Tl$_{3}$TiTa$_{4}$ [Cmmm, #65]
functional: GGA-PBEsol
avg. distance from Ta to its 12 NNs: 3.014 Å